Simulation summary

PET-OMat-S (machine-learned potential) predicts that CuBiS [P1] has a shear modulus (Hill average) of 8.15 GPa, a Young's modulus (Hill average) of 22.34 GPa, a Poisson's ratio (Hill average) of 0.371, a longitudinal speed of sound in a polycrystal of 2.373 km/s, a transverse speed of sound in a polycrystal of 1.075 km/s and an elastic Debye temperature of 125.2 K.

SevenNet-0 (machine-learned potential) gives ScFeSb [P63mc] (remark: doubtful: it relaxed to a cell whose proportions differ from the given one's by over 8%) a shear modulus (Hill average) of 31.30 GPa, a Young's modulus (Hill average) of 83.66 GPa, an elastic constant C11 of 133.0 GPa, an elastic constant C12 of 84.20 GPa, an elastic constant C13 of 56.54 GPa and an elastic constant C33 of 115.5 GPa.

MACE-MPA-0 (machine-learned potential) gives rhombohedral TmAgTe₂ [R3̄m] a shear modulus (Hill average) of 9.52 GPa, a Young's modulus (Hill average) of 26.65 GPa, an elastic constant C11 of 73.35 GPa, an elastic constant C12 of 32.91 GPa, an elastic constant C13 of 31.41 GPa and an elastic constant C33 of 60.47 GPa.

MACE-MPA-0 (machine-learned potential) gives cubic Pt₇Al [Fm3̄m] a shear modulus (Hill average) of 71.28 GPa, a Young's modulus (Hill average) of 195.3 GPa, an elastic constant C11 of 314.1 GPa, an elastic constant C12 of 219.4 GPa, an elastic constant C44 of 93.79 GPa and a Poisson's ratio (Hill average) of 0.370.